Task: estimate the HSE06 result for BaCaBeN₂ in Cmcm (remark: doubtful: the cell and its end members may not have kept one structure).
Answer: energy of mixing from Ba2BeN2 and Ca2BeN2 in the I4/mmm structure 80.92 meV/atom

Task: estimate the LAK result for BaCa₃Be₂N₄ in Amm2.
Answer: energy of mixing from Ba2BeN2 and Ca2BeN2 in the I4/mmm structure 109.1 meV/atom